First-principles data

compound; symmetry; case; method; remark; result
Mo₃As₅; No. 118; -; r2SCAN+rVV10; -; "density ρ 8.48 g/cm³; decomposition energy (negative if stable) 224 meV per atom; cohesive energy (E_coh) 4.25 eV per atom; electronic DOS g(EF) 0.41 per eV per atom"
NaAgCuAuS₂; No. 9; -; HSE06; -; net magnetic moment μ 0.00 μB/atom
Co4PdZn5; P21; -; r2SCAN; -; "G 58 GPa; Young's modulus 155 GPa"
AlSi₅B₂₃; No. 1; -; r2SCAN+rVV10; -; decomposition energy (negative if stable) 17 meV per atom
ThNi₂Ir₃; No. 191; -; r2SCAN; -; bulk modulus 240 GPa
Ti2Mo3Mn6In; Immm; -; r2SCAN; -; "G 50 GPa; Young's modulus 130 GPa"
ErMo3; P21/c; -; r2SCAN; 4f moments left out; net magnetic moment μ 0.00 μB/atom
NbWFe4; P63mc; double counting: fixed, bands: r2scan, kelvin: 600; r2SCAN+DMFT at 600 K with a fixed double counting, paramagnetic; -; "energy gap from paramagnetic DMFT 0.0 eV; DMFT mass enhancement 1.42; electronic specific heat coefficient γ per formula unit from dynamical mean-field theory 23.7 mJ/(mol K²); maximum persistent local magnetic moment along one axis in the paramagnetic state (DMFT) 0.38 Bohr magnetons; largest equal-time local moment ⟨m_z²⟩^(1/2) from dynamical mean-field theory (DMFT) 1.82 Bohr magnetons"
ZnSnSb₂; No. 10; -; r2SCAN+rVV10; -; heat of formation -0.01 eV per atom
Rb₇Li₅Cd₃Mn₂Fe₂S₁₄; No. 8; -; r2SCAN+rVV10; -; "largest site-resolved magnetic moment 3.98 Bohr magnetons; volume magnetization μ0M 0.00 T; energy gain of the FM state over the most stable alternative spin configuration -268 meV per magnetic atom"
Lu₃CuO₅; No. 14; -; r2SCAN; -; computed energy gap 2.55 eV
SrO₂; No. 187; -; HSE06; -; "computed min. direct gap 4.57 eV; computed band gap with SOC 3.73 eV"